Simulation summary

1. hydroxylated (001) face of anatase-phase TiO2 bearing 4.7 terminal OH groups per square nanometer, surface Ti atom (bonded to 5 O, and to O of the adsorbate; 1.4 Å below the adsorbate-free surface's top heavy atom) beside the adsorbed product of the step O-TiF3* + H2O → O-TiF2(OH)* + HF (earlier: TiF4 binds at O-H and loses F as HF), adsorbed at an areal density of 0.78/nm²: r²SCAN+rVV10 (remark: the real surface's full reconstruction is left out; the product may have lower forms) shortest Ti-O bond distance 1.79 Å, Ti-O bond length (max) 2.06 Å, substrate–adsorbate bond distance d(Ti–O) 2.07 Å